Simulation summary

| compound | space group | theory | total magnetic moment per atom [μ_B/atom] |
|---|---|---|---|
| HfZn4 | Imma | r²SCAN | 0.00 |
| Pb7SeBr12 | R-3 | r²SCAN+rVV10 | 0.00 |